Computed values

With r²SCAN+rVV10, we obtain for tetragonal (P42/nmc) Hf0.25Zr0.75O2 with Al on 6.25% of the cation sites and compensating vacancies on 1.56% of the O sites (stress-free, one quasi-random Zr23Hf7Al2O63 cell) a mean atomic charge of Al from Bader analysis of 2.58 e, a mean atomic charge of Zr from Bader analysis of 2.69 e, a mean atomic charge of Hf from Bader analysis of 2.73 e and a mean atomic charge of O from Bader analysis of -1.37 e.
With r²SCAN+rVV10, we obtain for AlN with dual cation substitution by Ca (8.33%) and Sn (8.33%) in the layered-hexagonal (h-BN-type) phase, layers held planar (stress-free, Al40Ca4Sn4N48 SQS supercell, one configuration) a mean atomic charge of Al from Bader analysis of 2.51 e, a mean atomic charge of Ca from Bader analysis of 1.39 e, a mean atomic charge of Sn from Bader analysis of 2.16 e and a mean atomic charge of N from Bader analysis of -2.39 e.
Calculations on m-Hf0.5Zr0.5O2 (space group P21/c) with substitutional Al at 6.25% of cation sites and F at 3.12% of anion sites (stress-free, Hf15Zr15Al2O62F2 SQS supercell, one configuration) with r²SCAN+rVV10 yield a mean atomic charge of Al from Bader analysis of 2.60 e, a mean atomic charge of Hf from Bader analysis of 2.72 e, a mean atomic charge of Zr from Bader analysis of 2.68 e, a mean atomic charge of O from Bader analysis of -1.36 e and a mean atomic charge of F from Bader analysis of -0.85 e.
With r²SCAN+rVV10, we obtain for AlN with dual cation substitution by Be (4.17%) and Ti (4.17%) in the layered-hexagonal (h-BN-type) phase, layers held planar (stress-free, Al44Be2Ti2N48 SQS supercell, one configuration) a mean atomic charge of Al from Bader analysis of 2.53 e, a mean atomic charge of Be from Bader analysis of 1.75 e, a mean atomic charge of Ti from Bader analysis of 2.07 e and a mean atomic charge of N from Bader analysis of -2.48 e.